Simulation summary

[rigid-ion Morse (force field)] rhombohedral MgAl2SnO6 (space group R3, No. 146), biaxial ε_∥ = +1.5%, (0001) plane: volume per atom = 10.0 Å^3/atom